r2SCAN run on Sr2Pt4InAs3 in P-4m2 finished: DOS at the Fermi level = 0.53 per eV per atom
r2SCAN run on ScPd6Sn in P4/mmm finished: DOS at the Fermi level = 0.30 per eV per atom
r2SCAN run on Ca2Pd3Ga2 in C2/m finished: DOS at the Fermi level = 0.41 per eV per atom
r2SCAN run on GaSiP3 in Pnma finished: DOS at the Fermi level = 0.026 per eV per atom
r2SCAN run on BaSrIr2N2 in P-4m2 finished: DOS at the Fermi level = 0.30 per eV per atom
r2SCAN run on Ca2FeIr3Ga4 in P-4m2 finished: DOS at the Fermi level = 0.40 per eV per atom
r2SCAN run on MgHfIrPt in F-43m finished: DOS at the Fermi level = 0.44 per eV per atom
r2SCAN run on famatinite-type Cu3AsSe4 finished: DOS at the Fermi level = 0.23 per eV per atom
r2SCAN run on Y2Cu4Ga3Si in P-4m2 finished: DOS at the Fermi level = 0.40 per eV per atom
r2SCAN run on YPtAu in I4mm finished: DOS at the Fermi level = 0.40 per eV per atom
r2SCAN run on DyMo6Se8 in R-3 finished: DOS at the Fermi level = 0.51 per eV per atom
r2SCAN run on Ba2RhCu3Sb4 in P-4m2 finished: DOS at the Fermi level = 0.36 per eV per atom
r2SCAN run on 6H-CaAlSi finished: DOS at the Fermi level = 0.32 per eV per atom
r2SCAN run on YPt6Sn in P4/mmm finished: DOS at the Fermi level = 0.52 per eV per atom
r2SCAN run on Zr3Pd2PtGa3 in P-6 finished: DOS at the Fermi level = 0.40 per eV per atom
r2SCAN run on ordered SrPt2Ge1.5Si0.5 in P-4m2 finished: DOS at the Fermi level = 0.41 per eV per atom
r2SCAN run on In3Al in R-3m finished: DOS at the Fermi level = 0.45 per eV per atom
r2SCAN run on Ni9Zn2Ge in P4/mmm finished: DOS at the Fermi level = 0.61 per eV per atom
r2SCAN run on MnSc3N4 in Cmmm finished: DOS at the Fermi level = 0.082 per eV per atom
r²SCAN+rVV10 run on Sr4Pd in I4/mmm finished: DOS at the Fermi level = 0.72 per eV per atom
r2SCAN run on LaRh5Sb2 in Immm finished: DOS at the Fermi level = 0.65 per eV per atom
r2SCAN run on Ni3Co2Se8 in C2/m finished: DOS at the Fermi level = 0.43 per eV per atom
r2SCAN run on Sc2Co5ZnB2 in P4/mbm finished: DOS at the Fermi level = 0.31 per eV per atom
r2SCAN run on La4NiIn in P21/m finished: DOS at the Fermi level = 0.87 per eV per atom